When the recoil ejection of OH from the surface of non-crystalline InGaZnO4 with OH, in reconstructed form (kick along the outward normal to the group OH as a whole, which has 2 O-Zn bonds to the surface and whose O lies 0.61 Å below the highest atom, 1.16 nm² cell at 0 K, one trajectory after a recoil of 5.342 eV) is calculated with r2SCAN molecular dynamics (remark: a learned potential made the glass), the normal component of the OH kinetic energy after 7.12 fs is 4.40 eV, the normal component of the OH kinetic energy after 15.27 fs is 2.90 eV, the normal component of the OH kinetic energy after 24.27 fs is 1.82 eV, the normal component of the OH kinetic energy after 37.77 fs is 1.06 eV, the normal component of the OH kinetic energy after 52.77 fs is 0.72 eV and the normal component of the OH kinetic energy after 72.27 fs is 0.52 eV.

When lone zirconium atom on a free-standing one-layer 1H-WS2 membrane with a top-side S vacancy dimer (where it lands from below) is calculated with r2SCAN+rVV10 (remark: this method missed its lab check), the signed height from the midplane of the layer, positive above is -3.20 Å.

When an H atom (neighbours In at 1.84 Å (which has 4 O), In at 2.18 Å (4 O); nearest O at 2.62 and 2.73 Å) at an O vacancy holding one H (charge -1; as H on metal; the missing O was bonded to 4 In; nearest metals In at 1.7 Å, In at 2.4 Å, In at 2.4 Å, In at 2.8 Å and Zn at 3.4 Å) in In-Zn-O in the amorphous phase (In:Zn at. ratio 5:1) is calculated with LAK on r2SCAN geometries (remark: such values missed their lab check, which had only other elements; a learned potential made the glass; metals trap two of the electrons, and in HSE06 such forms are almost never as stable as charge +1), the quadrupolar coupling C_Q(²H) is 0.048 MHz and the η_Q is 0.28.

When Se-doped AlAs (F-43m, 3.4×10²⁰ cm⁻³, 1.56% of As sites substituted) (periodic array of neutral dopants, at the undoped r2SCAN lattice, no spin-orbit coupling) is calculated with r2SCAN (remark: the same calculation in HSE06 missed its lab check), the E_F relative to the VB edge is 2.016 eV, the m*_opt (electrons) is 0.376 m_0 and the unscreened plasma frequency is 1.12 eV.